We ran HSE06 hybrid DFT on monoclinic As2 O2 Sr3 Te4 (space group C2) and found that its calculated direct band gap is 2.01 eV.